| formula | system | functional | Hirshfeld stockholder charge on the first product's iridium atom [e] | newly formed N–H bond distance in product 2 [Å] | Mayer's bond order for the new nitrogen-hydrogen bond in the second-listed product | Hirshfeld (stockholder) charge on the second product's N atom [e] |
|---|---|---|---|---|---|---|
| gas-phase abstraction Ir(acac)(CO)2 + NH2 → Ir(CH3C(O)CHC(CH2)O)(CO)2 + NH3 | acac: acetylacetonate | ωB97X-D3(BJ) | 0.09 | 1.01 | 1.00 | -0.33 |